Simulation summary

δ-GeS2, absolute temperature 600 K
functional: r²SCAN+rVV10
intragranular κ_lat along the a axis (grain size 100 nm): 0.81 W m-1 K-1
lattice thermal conductivity κ_L of an individual 100 nm crystallite along the b axis: 0.81 W m-1 K-1
intragranular κ_lat along the c axis (grain size 100 nm): 0.98 W m-1 K-1

AlH5Sr (Pbcm, No. 57), absolute temperature 600 K
functional: r2SCAN
intragranular κ_lat along the a axis (grain size 100 nm): 1.6 W m-1 K-1
lattice thermal conductivity κ_L of an individual 100 nm crystallite along the b axis: 2.0 W m-1 K-1
intragranular κ_lat along the c axis (grain size 100 nm): 2.7 W m-1 K-1

BaZr2O5 (C2/m), at 300 K
functional: r2SCAN
intragranular κ_lat along the a axis (grain size 100 nm): 1.1 W m-1 K-1
lattice thermal conductivity κ_L of an individual 100 nm crystallite along the b axis: 2.4 W m-1 K-1
intragranular κ_lat along the c axis (grain size 100 nm): 1.4 W m-1 K-1

CaF4Pd (I4/mcm, No. 140), absolute temperature 300 K
functional: r2SCAN
intragranular κ_lat along the a axis (grain size 100 nm): 4.1 W m-1 K-1
lattice thermal conductivity κ_L of an individual 100 nm crystallite along the b axis: 4.1 W m-1 K-1
intragranular κ_lat along the c axis (grain size 100 nm): 5.0 W m-1 K-1

rhombohedral In2O3, absolute temperature 600 K
functional: r2SCAN
intragranular κ_lat along the a axis (grain size 100 nm): 4.7 W m-1 K-1
lattice thermal conductivity κ_L of an individual 100 nm crystallite along the b axis: 4.7 W m-1 K-1
intragranular κ_lat along the c axis (grain size 100 nm): 4.3 W m-1 K-1

AgSe3I (Pmna), at 300 K
functional: r²SCAN+rVV10
intragranular κ_lat along the a axis (grain size 100 nm): 0.37 W m-1 K-1
lattice thermal conductivity κ_L of an individual 100 nm crystallite along the b axis: 0.25 W m-1 K-1
intragranular κ_lat along the c axis (grain size 100 nm): 0.49 W m-1 K-1

Mo3Se6Te2W (P3m1, No. 156), absolute temperature 300 K
functional: r²SCAN+rVV10
intragranular κ_lat along the a axis (grain size 100 nm): 18 W m-1 K-1
lattice thermal conductivity κ_L of an individual 100 nm crystallite along the b axis: 18 W m-1 K-1
intragranular κ_lat along the c axis (grain size 100 nm): 0.35 W m-1 K-1

huntite-type Al3B4ErO12, absolute temperature 600 K
functional: r2SCAN
intragranular κ_lat along the a axis (grain size 100 nm): 4.7 W m-1 K-1
lattice thermal conductivity κ_L of an individual 100 nm crystallite along the b axis: 4.7 W m-1 K-1
intragranular κ_lat along the c axis (grain size 100 nm): 4.4 W m-1 K-1

FeMnO6Si2 (C2/c, No. 15), absolute temperature 300 K
functional: r²SCAN+U
intragranular κ_lat along the a axis (grain size 100 nm): 2.6 W m-1 K-1
lattice thermal conductivity κ_L of an individual 100 nm crystallite along the b axis: 2.3 W m-1 K-1
intragranular κ_lat along the c axis (grain size 100 nm): 5.6 W m-1 K-1

AgMgPO4 (I-4), at 300 K
functional: r2SCAN
intragranular κ_lat along the a axis (grain size 100 nm): 1.5 W m-1 K-1
lattice thermal conductivity κ_L of an individual 100 nm crystallite along the b axis: 1.5 W m-1 K-1
intragranular κ_lat along the c axis (grain size 100 nm): 1.4 W m-1 K-1

Sc7BCl12 (R3), at 300 K
functional: r2SCAN
intragranular κ_lat along the a axis (grain size 100 nm): 1.4 W m-1 K-1
lattice thermal conductivity κ_L of an individual 100 nm crystallite along the b axis: 1.4 W m-1 K-1
intragranular κ_lat along the c axis (grain size 100 nm): 1.9 W m-1 K-1

Ba2CrN3 (P-1, No. 2), absolute temperature 600 K
functional: r2SCAN
intragranular κ_lat along the a axis (grain size 100 nm): 1.1 W m-1 K-1
lattice thermal conductivity κ_L of an individual 100 nm crystallite along the b axis: 1.3 W m-1 K-1
intragranular κ_lat along the c axis (grain size 100 nm): 1.4 W m-1 K-1